{"compound": "o-Hf0.5Zr0.5O2 (Pca2₁, polar) with 1.56% of O sites vacant and uncompensated", "system": "0% biaxially strained (111) film, disorder represented by a single Hf16Zr16O63 SQS, concerted polarization flip via Pbcm as the oxygens pass between cations from one side of their plane to the other", "method": "DFT-LDA", "remark": "not checked against measurements", "polarization reversal barrier [meV per formula unit]": 142.4, "reaction energy of polarization switching, E_final − E_initial, without dopant rearrangement [meV per formula unit]": 0.0, "half the switched polarization along c [μC/cm2]": 65.7}
{"compound": "polar orthorhombic (Pca21) Hf0.5Zr0.5O2 with Ti on 12.5% of the cation sites", "system": "0% biaxially strained (001) film, disorder represented by a single Hf14Zr14Ti4O64 SQS, concerted polarization flip, polar and spacer layers exchanging roles", "method": "r2SCAN+rVV10", "remark": "not checked against measurements", "polarization reversal barrier [meV per formula unit]": 51.4, "reaction energy of polarization switching, E_final − E_initial, without dopant rearrangement [meV per formula unit]": 0.2, "half the switched polarization along c [μC/cm2]": 52.3}
{"compound": "beryllium- and germanium-codoped wurtzite GaN, with 16.7% and 16.7% of cation sites occupied, respectively", "system": "zero pressure, single Ga32Be8Ge8N48 SQS realization, uniform (no nucleation or domain walls) switching through the layered hexagonal structure", "method": "DFT (PBEsol)", "remark": "not checked against measurements", "polarization reversal barrier [meV per formula unit]": 444.9, "reaction energy of polarization switching, E_final − E_initial, without dopant rearrangement [meV per formula unit]": 1.5, "half the switched polarization along c [μC/cm2]": 139.7}
{"compound": "polar orthorhombic (Pca21) Hf0.5Zr0.5O2 with Mg on 6.25% of the cation sites and compensating vacancies on 3.12% of the O sites", "system": "(111) film at -2% biaxial strain, one quasi-random Hf15Zr15Mg2O62 cell, uniform polarization reversal with oxygen crossing the cation planes, through Pbcm", "method": "r2SCAN+rVV10", "remark": "not checked against measurements", "polarization reversal barrier [meV per formula unit]": 142.8, "reaction energy of polarization switching, E_final − E_initial, without dopant rearrangement [meV per formula unit]": 9.9, "half the switched polarization along c [μC/cm2]": 69.5, "out-of-plane P_s [μC/cm2]": 41.5}
{"compound": "Sr,Nb-codoped polar orthorhombic ZrO2 (Pca2₁) with 3.12% Sr and 6.25% Nb on the cation sites", "system": "zero stress, single Zr29Nb2SrO64 SQS, lowest-energy unconstrained switching path found, 32 f.u. reversed", "method": "DFT (r2SCAN)", "remark": "not checked against measurements", "polarization reversal barrier [meV per formula unit]": 26.6}
{"compound": "polar orthorhombic (Pca21) HfO2 with Sn on 6.25% of the cation sites", "system": "-2% biaxially strained (001) film, disorder represented by a single Hf30Sn2O64 SQS, concerted polarization flip, polar and spacer layers exchanging roles", "method": "HSE06 on r2SCAN+rVV10 geometries", "remark": "not checked against measurements", "polarization reversal barrier [meV per formula unit]": 81.1}
{"compound": "o-HfO2 (Pca2₁, polar) with 3.12% of O sites vacant and uncompensated", "system": "(111) film, in-plane strain 0% (biaxial), Hf32O62 cell, uniform P → −P via Pbcm, O ions crossing cation planes", "method": "DFT (r2SCAN)", "remark": "not checked against measurements", "polarization reversal barrier [meV per formula unit]": 168.3, "reaction energy of polarization switching, E_final − E_initial, without dopant rearrangement [meV per formula unit]": 0.0, "half the switched polarization along c [μC/cm2]": 68.2}
{"compound": "polar orthorhombic (Pca21) HfO2 with Sc on 6.25% of the cation sites and compensating vacancies on 1.56% of the O sites", "system": "(001) film at 0% biaxial strain, one quasi-random Hf30Sc2O63 cell, uniform polarization reversal through the tetragonal structure", "method": "DFT (PBEsol)", "remark": "not checked against measurements", "polarization reversal barrier [meV per formula unit]": 66.4, "reaction energy of polarization switching, E_final − E_initial, without dopant rearrangement [meV per formula unit]": 5.4, "half the switched polarization along c [μC/cm2]": 50.8}
{"compound": "polar orthorhombic (Pca21) HfO2 with Ag on 6.25% of the cation sites and compensating vacancies on 4.69% of the O sites", "system": "cell relaxed to zero stress, single Hf30Ag2O61 SQS, all units switched together through Pbcm, oxygen penetrating the cation planes", "method": "r2SCAN+rVV10", "remark": "not checked against measurements", "polarization reversal barrier [meV per formula unit]": 180.5, "reaction energy of polarization switching, E_final − E_initial, without dopant rearrangement [meV per formula unit]": 18.5, "half the switched polarization along c [μC/cm2]": 65.0}
{"compound": "magnesium- and zirconium-codoped wurtzite GaN, with 8.33% and 8.33% of cation sites occupied, respectively", "system": "film orientation (0001), -2% biaxial strain, single quasi-random Ga40Mg4Zr4N48 supercell, lowest unconstrained path located for switching 48 formula units", "method": "HSE06 on r2SCAN+rVV10 geometries", "remark": "not checked against measurements", "polarization reversal barrier [meV per formula unit]": 101.8}
{"compound": "lithium- and phosphorus-codoped wurtzite AlN, with 8.33% and 8.33% of cation sites occupied, respectively", "system": "zero pressure, single Al40Li4P4N48 SQS realization, uniform (no nucleation or domain walls) switching through the layered hexagonal structure", "method": "DFT-LDA", "remark": "not checked against measurements", "polarization reversal barrier [meV per formula unit]": 121.9, "reaction energy of polarization switching, E_final − E_initial, without dopant rearrangement [meV per formula unit]": 10.0, "half the switched polarization along c [μC/cm2]": 135.4}
{"compound": "polar orthorhombic HfO2 whose cation sites are 12.5% Gd and 6.25% Si, with 3.12% of the O sites vacant to compensate", "system": "stress-free, single Hf26Gd4Si2O62 special quasirandom structure, collective polarization reversal through the nonpolar tetragonal intermediate", "method": "DFT (PBEsol)", "remark": "not checked against measurements; the polar phase is strongly distorted; includes an atom's hop to another site; the tetragonal structure is distorted", "polarization reversal barrier [meV per formula unit]": 58.8, "reaction energy of polarization switching, E_final − E_initial, without dopant rearrangement [meV per formula unit]": 15.7, "half the switched polarization along c [μC/cm2]": 37.3}
{"compound": "wurtzite ZnO with Na on 4.17% of the cation sites and Al on 4.17% of the cation sites", "system": "stress-free, one quasi-random Zn44Na2Al2O48 cell, uniform polarization reversal through the layered hexagonal structure", "method": "HSE06 on r2SCAN+rVV10 geometries", "remark": "not checked against measurements", "polarization reversal barrier [meV per formula unit]": 120.4}
{"compound": "lithium- and titanium-codoped wurtzite GaN, with 2.08% and 4.17% of cation sites occupied, respectively", "system": "zero pressure, single Ga45Ti2LiN48 SQS realization, uniform (no nucleation or domain walls) switching through the layered hexagonal structure", "method": "r2SCAN+rVV10", "remark": "not checked against measurements", "polarization reversal barrier [meV per formula unit]": 418.9, "reaction energy of polarization switching, E_final − E_initial, without dopant rearrangement [meV per formula unit]": -0.6, "half the switched polarization along c [μC/cm2]": 133.1}
{"compound": "polar orthorhombic (Pca21) Hf0.5Zr0.5O2 with Sn on 6.25% of the cation sites", "system": "0% biaxially strained (111) film, disorder represented by a single Hf15Zr15Sn2O64 SQS, concerted polarization flip, polar and spacer layers exchanging roles", "method": "HSE06 on r2SCAN+rVV10 geometries", "remark": "not checked against measurements; may be too low, as this method's own top may lie elsewhere; another path to the same state is lower", "polarization reversal barrier [meV per formula unit]": 38.1}
{"compound": "polar orthorhombic (Pca21) HfO2 with Mg on 6.25% of the cation sites and Mo on 6.25% of the cation sites", "system": "stress-free, one quasi-random Hf28Mg2Mo2O64 cell, lowest unconstrained path found for polarization reversal in 32 formula units", "method": "HSE06 on r2SCAN+rVV10 geometries", "remark": "not checked against measurements; the saddle is unconfirmed", "polarization reversal barrier [meV per formula unit]": 26.7}
{"compound": "Ba,Ta-codoped polar orthorhombic ZrO2 (Pca2₁) with 3.12% Ba and 6.25% Ta on the cation sites", "system": "cell relaxed to zero stress, single Zr29Ta2BaO64 SQS, all units switched together through Pbcm, oxygen penetrating the cation planes", "method": "HSE06 on r2SCAN+rVV10 geometries", "remark": "not checked against measurements", "polarization reversal barrier [meV per formula unit]": 146.3}
{"compound": "polar orthorhombic (Pca21) ZrO2 with Sn on 6.25% of the cation sites", "system": "(111) film, +2% biaxial strain, Zr30Sn2O64 SQS cell, homogeneous polarization switching via the tetragonal phase", "method": "DFT-LDA", "remark": "not checked against measurements", "polarization reversal barrier [meV per formula unit]": 29.3, "reaction energy of polarization switching, E_final − E_initial, without dopant rearrangement [meV per formula unit]": 5.3, "half the switched polarization along c [μC/cm2]": 48.6}